With r²SCAN+rVV10, we obtain for the band of the bend of OH bonded to two Zn (the lower in wavenumber of 2 such; 2 modes per cell) at the reacting site after the step O-MoO2Cl* + H2O → O-MoO2(OH)* + HCl (earlier: MoO2Cl2 binds at O-H and loses Cl as HCl) on amorphous InGaZnO4 surface model (OH coverage = 6.9 nm⁻²) (1.2 nm² supercell) (remark: such values missed their lab check in r2SCAN+rVV10; one small patch, and a learned potential made the glass; the product may have lower forms) a harmonic wavenumber (intensity-weighted mean) of 767 cm-1 and a harmonic wavenumber with D in place of H of 579 cm-1.

With r²SCAN+rVV10, we obtain for the band of the rock of CH3 bonded to Si (mixed with the antisymmetric Si-C stretch of CH3 bonded to Si; the 3rd highest in wavenumber of 3 such; 2 modes per cell) at the reacting site before the step O-SiMe3* + MoO2Cl2 → O-MoO2Cl* + SiMe3Cl (earlier: SiMe3(NMe2) binds at O-H and loses NMe2 as HNMe2) on α-cristobalite SiO2(101) slab bearing 4.9 single silanols (≡Si-OH) per square nanometer of surface (1.6 nm² supercell) (remark: such values missed their lab check in r2SCAN+rVV10; less sure, as it couples to atoms that were held) a harmonic wavenumber (intensity-weighted mean) of 666 cm-1 and a harmonic wavenumber with D in place of H of 502 cm-1.

With rev-vdW-DF2, we obtain for SiH3SiH2SiH2 adsorbed on Ni/Si-terminated NiSi(111) precovered with 8.6 CO per nm² (1.16 nm² cell) (remark: the surface itself rearranges; the layer rearranges into a higher form than its reference, and a lower one may exist) a shortest bond from adsorbate Si to surface Si of 2.40 Å, a longest Si-H bond length within the adsorbate of 1.50 Å and a Si-Si bond length within the adsorbate of 2.35 Å.

With LAK with a full core hole on r²SCAN geometries, we obtain for an O atom (of a hydroxyl; neighbours Ga at 1.96 Å (which has 5 O), Ga at 2.28 Å (5 O), In at 2.28 Å (6 O); H at 0.990 Å; 0.99 Å from the defect) at interstitial H (charge +1; as a hydroxyl; nearest metals Ga at 2.4 Å, In at 2.6 Å, Ga at 2.7 Å, In at 2.7 Å and Ga at 2.8 Å) in non-crystalline In-Ga oxide of metal composition In:Ga = 2:1 (remark: such values missed their lab check; a learned potential made the glass) a shift of the onset of the O K-edge absorption (relative to the same atom without the defect) of 1.94 eV and a shift of the centroid of the O K-edge absorption (relative to the same atom without the defect) of 0.76 eV.